Simulation summary

an O vacancy near the interface of SiO2 on Si(001), 5.9 Å into the amorphous SiO2 from interface 1, total charge +1, reaction: Si-H-Si → Si-Si + H on a nearby anion / HISS (remark: one path at one site in one model; not checked against measurements) / E_a,fwd 2.40 eV / activation energy for the reverse reaction, E_a,r 1.94 eV / reaction energy 0.46 eV
C3≡Si• dangling bond near the SiO2/4H-SiC(11-20) interface, 0.8 Å into the 4H-SiC from interface 1, total charge 0, reaction: Si-H + H2O → Si-OH + H2 / DFT-r2SCAN (remark: one path at one site in one model; more than one step, with one saddle converged; the reactants have a lower arrangement; not checked against measurements) / E_a,fwd 1.60 eV
a Si dangling bond (backed by three Si) near the interface of HfSiO4 on Si(001), 0.6 Å into the Si from interface 1, the upper (001) face of Si against HfSiO4, total charge 0, reaction: Si-H → H in one of that atom's back bonds / HISS (remark: one path at one site in one model; the same calculation in HSE06 missed its lab check) / E_a,fwd 1.92 eV / activation energy for the reverse reaction, E_a,r 0.19 eV / reaction energy 1.73 eV
intact Si–Si bond near the interface between SiO2 and relaxed Si0.5Ge0.5(001), 0.7 Å into the Si0.5Ge0.5 from interface 2, total charge 0, reaction: Si-Si + HF → Si-F + H-Si / HISS (remark: one path at one site in one model; not checked against measurements) / E_a,fwd 1.80 eV / activation energy for the reverse reaction, E_a,r 1.94 eV / reaction energy -0.14 eV